HSE06 ΔSCF on r2SCAN+rVV10 geometries predicts that a surface O atom (bonded to 2 Si, and to Al of the adsorbate; 1.5 Å below the adsorbate-free surface's top heavy atom) beside intact adsorbed AlCl3 on am-SiO2 with a surface concentration of 4.1 Si-CH3 moieties per nm² (coverage 0.69 per nm²) (remark: its lab check passed, but had no case like this; one small patch, and a learned potential made the glass) has an O 1s core-electron binding energy (CEBE) from the adsorbate-free substrate's vacuum level on a scale anchored to one measured line of 538.44 eV and an O 1s BE shift from the substrate signal of 1.16 eV.

HSE06 ΔSCF on r2SCAN+rVV10 geometries predicts that an O atom (bonded to C, and to Al of the surface) of intact adsorbed RuCpEt(CO)2 on amorphous Al2O3 bearing 7.2 OH groups per square nanometer (coverage 0.90 per nm²) (remark: its lab check passed, but had no case like this; one small patch, and a learned potential made the glass; the surface is metastable, as it has a lower form) has an O 1s core-electron binding energy (CEBE) from the adsorbate-free substrate's vacuum level on a scale anchored to one measured line of 538.95 eV and an O 1s BE shift from the substrate signal of 2.96 eV.

HSE06 ΔSCF on r2SCAN+rVV10 geometries predicts that a surface O atom (bonded to 3 Hf, and to Hf of the adsorbate; 1.2 Å below the adsorbate-free surface's top heavy atom) beside the adsorbed product of the step O-Hf(NMe2)3* + O3 → O-Hf(NMe2)2(NMeCH2-OOOH)* (earlier: Hf(NMe2)4 binds at O-H and loses NMe2 as HNMe2) on OH-terminated m-HfO2(-111) (terminal OH: 2.3 nm⁻², bridging OH: 2.3 nm⁻²) (coverage 0.76 per nm²) (remark: its lab check passed, but had no case like this; the product may have lower forms) has an O 1s core-electron binding energy (CEBE) from the adsorbate-free substrate's vacuum level on a scale anchored to one measured line of 535.03 eV and an O 1s BE shift from the substrate signal of -0.16 eV.